Relaxed structures from a DFT study of the gas-phase ligand exchange PtHCl(CO)2 + BH3 → PtH2(CO)2 + BH2Cl

They can include metastable forms and fragments. Learned potentials proposed many of the starting structures.

The reactants' complex (1 B, 2 C, 1 Cl, 4 H, 2 O and 1 Pt atoms, singlet), relaxed in ωB97X-D3(BJ):
11
pbc="F F F"
Pt 0.268 0.927 -0.881
C 1.513 0.96 -2.35
O 2.235 1.003 -3.215
C -1.073 1.193 0.518
O -1.862 1.464 1.272
Cl 0.873 -1.281 -0.243
H -0.124 2.384 -1.312
B -0.349 -1.636 1.409
H -0.03 -2.753 1.72
H -1.451 -1.51 0.923
H 0 -0.752 2.159
